Calculations on calcium platinum oxide (CaPt3O6) [Cmmm] with r2SCAN yield an E_above_hull of 0.0 meV/atom, an E_coh of 4.86 eV/atom, a mass density of 10.08 g/cc and an E_form (SOC) of -1.256 eV/atom.